DFT results

## MoTiSe2Te2 (P2/m)
rVV10+SOC results
calculated electronic band gap: 0.00 eV

## Ga2AlP2As (I-4m2)
SCAN results
remark: doubtful
electron band mass: 0.36 m_e